A (11-20) surface slab of CdBaOS (about 8 Å thick, orientation given in the ordered crystal's axes, with lead in place of the outermost barium) was studied in DFT (r2SCAN), where its VBM depth below vacuum equals 5.8 eV. Within DFT (PBEsol), the tetragonal ZnCu2Br4 (101) surface (space group I-42m, #121) (10.0 Å thin film) is found to have a VBM depth below vacuum of 5.6 eV. The (010) surface of BiGaSe3 (space group P21/m) (11.7 Å film) was studied in hybrid DFT (HSE06) (remark: doubtful: the cells may differ in a second way, such as a distortion that only some of them made, so their differences needn't come from the stated change), where its VBM depth below vacuum equals 5.9 eV. Within MS2, the monoclinic PdBa2PH (010) surface (space group P21/m, #11) (8.8 Å thin film) is found to have a VBM depth below vacuum of 2.6 eV. Within HISS, the monoclinic RhCs4O4 (010) surface (space group C2/m, #12) (9.9 Å thin film) is found to have a VBM depth below vacuum of 5.0 eV. Within DFT (r2SCAN), the monoclinic ordered Ge0.4Si0.6 (001) surface (space group C2/c, #15) (hydrogen-terminated film, 9.3 Å thick) is found to have a VBM depth below vacuum of 5.0 eV. the tetragonal NaFrH2 (100) surface (space group P4/nmm, #129) (9.0 Å thin film) was studied in DFT (r2SCAN), where its VBM depth below vacuum equals 3.8 eV. Within rev-vdW-DF2, a two-dimensional structure of orthorhombic NaCN4H3O (space group Pmma, #51) (number of layers: 1) is found to have a VBM depth below vacuum of 6.7 eV. the monoclinic NbLuO4 (001) surface (space group C2/m, #12) (20.2 Å thin film) was studied in hybrid DFT (HSE06), where its VBM depth below vacuum equals 8.4 eV. the tetragonal La2NBi (100) surface (space group P4/nmm, #129) (9.5 Å thin film) was studied in DFT (r2SCAN), where its VBM depth below vacuum equals 3.0 eV. Within DFT (r2SCAN), the trigonal ordered Ba0.5Ca0.5AuAs (11-20) surface (space group P-3m1, #164) (8.9 Å thin film) is found to have a VBM depth below vacuum of 3.4 eV. A two-dimensional structure of monoclinic TiS2I2 (space group C2/m, #12) (number of layers: 1) was studied in r2SCAN+SOC, where its VBM depth below vacuum equals 6.0 eV. A two-dimensional structure of monoclinic GaBNP (space group C2/m, #12) (2 ML) was studied in HSE06+D3 (remark: doubtful: the k-points may have missed a band edge, or a crossing of bands), where its VBM depth below vacuum equals 5.9 eV. Within HISS, the (110) surface of K2NaRhF6 (space group Fm-3m) (11.8 Å film) is found to have a VBM depth below vacuum of 7.7 eV. Within hybrid DFT (HSE06), a sheet of Pb2GeBr6 (space group P-31m) (1 layer) is found to have a VBM depth below vacuum of 7.3 eV. Within DFT (r2SCAN), the triclinic Ta2Mg2O7 (010) surface (space group P-1, #2) (10.3 Å thin film) is found to have a VBM depth below vacuum of 7.0 eV. The (010) surface of CaAuBiSe3 (space group P21/m) (4.0 Å film) was studied in hybrid DFT (HSE06), where its VBM depth below vacuum equals 5.8 eV. the tetragonal GaAg2BS4 (100) surface (space group I-4, #82) (11.0 Å thin film) was studied in HISS, where its VBM depth below vacuum equals 6.6 eV. The (110) surface of TlPS3 (space group Immm) (15.4 Å film) was studied in optB88-vdW, where its VBM depth below vacuum equals 5.8 eV. Within DFT-LDA, the rhombohedral ordered Sn0.2Ge0.8S0.4Te0.6 (11-20) surface (space group R3m, #160) (8.1 Å thin film) is found to have a VBM depth below vacuum of 4.9 eV. Within r2SCAN+D3(BJ)-ATM, the orthorhombic Cu2GeSe3 (100) surface (space group Cmc21, #36) (11.7 Å thin film) is found to have a VBM depth below vacuum of 4.8 eV. A (11-20) surface slab of ordered Ga0.75Al0.25P0.25Sb0.75 (about 8 Å thick, orientation given in the ordered crystal's axes, with bismuth in place of the outermost antimony) was studied in HISS, where its VBM depth below vacuum equals 5.0 eV. The (0001) surface of MgNiO3 (space group R-3) (18.0 Å film) was studied in DFT (PBEsol), where its VBM depth below vacuum equals 7.1 eV. the tetragonal MoAgLiO4 (100) surface (space group I-4, #82) (10.1 Å thin film) was studied in DFT (r2SCAN), where its VBM depth below vacuum equals 7.1 eV.